First-principles data

AlBa2Si3 in P3m1, no. 156 by r²SCAN => formation energy from the elements -0.44 eV atom⁻¹
MoTaNaO6 in R3, no. 146 by HSE06 => computed lowest direct bandgap 3.39 eV, bandgap calculated with spin–orbit coupling (SOC) 3.33 eV
AlNa2BS4 in P2/c, no. 13 by r²SCAN+rVV10 (remark: without LO-TO splitting) => ω_max(Γ) 714 cm⁻¹
BeCs2SiS4 in C2, no. 5 by r²SCAN => electronic part of the relative permittivity at the r²SCAN level 3.48